DFT results

Crystal; Symmetry; Case; Method; Result
calcium ferrite-type SrSc2O4; -; -; r2SCAN; net magnetic moment μ 0.0 μB/atom
Sr6La2Al4O15(110) surface; Cmc2_1; -; r2SCAN; surface formation energy 1.1 J/m^2
Be3Si2O7; R32; -; r2SCAN; B0 102 GPa
NaInCl2; R-3m; -; r²SCAN+rVV10; volume per atom 26 Å3/atom
Pt5Si3; Fmmm; -; r2SCAN; B0 203 GPa
Zn3In; Cmcm; -; r²SCAN+rVV10; "ρ_calc 7.47 g/cc; signed distance to the hull of all other phases (positive above) 74 meV/atom; cohesive energy 1.85 eV/atom; density of states at the Fermi level 0.25 per eV per atom"
Li3BaYMg2Sb4; P3m1; temperature: 300; r2SCAN; lattice thermal conductivity along [001] at 300 K obtained by solving the BTE with r2SCAN force constants 2.02 W/mK
Ge4W3N9; P-6m2; -; r2SCAN; ΔR between polarizations at 555 nm 3 points